Task: estimate the RPBE ΔSCF on r2SCAN+rVV10 geometries result for an N atom (bonded to 2 C and As; one of 2 alike) of intact adsorbed As(NMe2)3 on bare Cu(111) (coverage 1.14 per nm²) (remark: its lab check passed, but had no case like this; the hole is probably overscreened in this small cell).
Answer: N 1s core-level binding energy relative to E_F (calibrated against one experimental peak) 398.90 eV

Task: estimate the r2SCAN with HSE06 band edges result for a Re_Ga center in ordered Ga₀.₇₅Al₀.₂₅P (P-43m) (chemically ordered alloy) (remark: a charge may not be stable).
Answer: highest thermodynamically stable charge state 2 e

Q: What does rev-vdW-DF2 give for one Hf atom on free-standing monolayer 1H-TaS2 with O in place of one S of the upper face (where it lands from below)?
A: The net atomic charge of Hf from Bader analysis is 1.56 e, the Hirshfeld spin moment of Hf is 0.00 Bohr magnetons, the net spin magnetization is 0.0 Bohr magnetons, the distance of closest approach between Hf and S atoms is 2.32 angstrom and the distance of closest approach between Hf and Ta atoms is 3.08 angstrom.

Q: What does LAK ΔSCF on r2SCAN geometries give for amorphous In-Ga-Zn-O (In:Ga:Zn = 1:1:4) (quenched sample no. 6, free of defects) (remark: such values missed their lab check; a learned potential made the glass)?
A: The change in the average core-level separation E_b(O 1s) − E_b(In 3d) compared with the In₂O₃ crystal is 0.04 eV, the shift in the mean binding-energy separation (O 1s minus Ga 2p) with respect to crystalline β-Ga₂O₃ is -0.12 eV and the change in the average core-level separation E_b(O 1s) − E_b(Zn 2p) compared with the ZnO crystal is -0.20 eV.

Q: What does harmonic transition-state theory on rev-vdW-DF2 give for Br loss from SiBrCl₂* to give SiCl₂* and Br* on the Si-terminated (210) facet of HfSi (axis convention b < c < a) (remark: this method missed its lab check on barriers)?
A: The base-10 logarithm of the forward reaction rate constant in s⁻¹ at 200 °C is 12.1, the base-10 logarithm of the forward reaction rate constant in s⁻¹ at 300 °C is 12.2, the base-10 logarithm of the forward reaction rate constant in s⁻¹ at 400 °C is 12.2 and the log10 of the site-normalized backward rate constant in s⁻¹ at unit coverages, 300 °C is 9.3.

Task: estimate the HSE06//r2SCAN+rVV10 result for a single N adatom on bare InP(110) (remark: the same calculation in r2SCAN+rVV10 missed its lab check on barriers; the adatom is metastable, as it's lower once it enters or rearranges the surface; it may sink or react before it hops).
Answer: lowest hopping diffusion barrier 1.717 eV

Q: What does r2SCAN+rVV10//rev-vdW-DF2 give for the surface reaction CoCl₂(ads) → CoCl(ads) + Cl(ads) on Co/Si-terminated CoSi(100) initially covered with CH₃ at 6.8 per nm² (slab area 1.17 × 10⁻¹⁴ cm² per cell) (remark: the same calculation in rev-vdW-DF2 missed its lab check on clean surfaces' barriers; the layer rearranges into a higher form than its reference, and a lower one may exist; the barrier may be too high, as the path starts above the reactants' lowest state; the energy of spin polarization is rev-vdW-DF2's; the slab's lower magnetic state isn't used)?
A: The E_a from the adsorbed reactant is 0.91 eV.

Task: estimate the transition-state theory on r2SCAN+rVV10 result for one Xe atom in GeSe₂ glass (at the limiting aperture of a single model cell, centered 2.23 Å from the closest atom of the undeformed glass, with a nearest contact of 3.33 Å from diffusant Xe to network Se) (remark: not checked against measurements; a learned potential made the glass; what the saddle joins is unconfirmed; counted from a lower form of the glass; the top is approximate, as no saddle converged; uncertain by an order of magnitude or more; a real film may be far more permeable).
Answer: log10 permeability coefficient (mol m⁻¹ s⁻¹ Pa⁻¹) for that cell at 25 °C, dilute gas -42.6, log10 permeability coefficient (mol m⁻¹ s⁻¹ Pa⁻¹) for that cell at 200 °C, dilute gas -32.1 and log10 permeability coefficient (mol m⁻¹ s⁻¹ Pa⁻¹) for that cell at 400 °C, dilute gas -26.8

Task: estimate the BEEF-vdW on rescaled rev-vdW-DF2 geometries result for Hf in place of one Co atom in the top plane of the Co/Si-terminated CoSi2(110) surface (Hf relaxes off the site) (remark: the same calculation in rev-vdW-DF2 missed its lab check on pure metals).
Answer: ΔE for host + Hf(s) → host with Hf replacing one Co + Co(s, ferromagnetic) 0.42 eV and impurity segregation energy, E(this site) − E(same site type 3.8 Å deep) -1.76 eV

Q: What does r²SCAN give for Au on Si's site next to B on Si's site in diamond cubic Si (Fd-3m) (in its lowest form at each charge) (remark: the spin is unsure)?
A: The (0/+1) CTL above the VBM is 0.11 eV, the d(E_T − E_V)/dp, +1/0 level is -5 meV/GPa and the pressure coefficient of the depth of the (+1/0) charge transition level below the conduction band edge is -12 meV/GPa.

Task: estimate the r2SCAN+rVV10 with HSE06 band edges result for a Sr_In center in InSb-I (remark: an unsure finite-size correction; not converged with the cell's size; spin-orbit coupling matters here, and is left out; a charge may not be stable; this method missed its lab check).
Answer: (-1/+1) CTL above the VBM 0.07 eV and (-1/+1) CTL below the CBM 0.29 eV

Task: estimate the harmonic transition-state theory on RPBE//rev-vdW-DF2 result for the reaction Al(C2H5)2(dmap)* → Al(C2H5)(dmap)* + C2H5* on Al/Cu-terminated θ-CuAl2(101) (dmap: 1-dimethylamino-2-propoxide).
Answer: base-10 logarithm of the forward reaction rate constant in s⁻¹ at 200 °C 5.4, base-10 logarithm of the forward reaction rate constant in s⁻¹ at 300 °C 6.7, base-10 logarithm of the forward reaction rate constant in s⁻¹ at 400 °C 7.5, log10 of the site-normalized backward rate constant in s⁻¹ at unit coverages, 300 °C 1.1 and log10 of the reactive sticking coefficient at 300 °C -12.7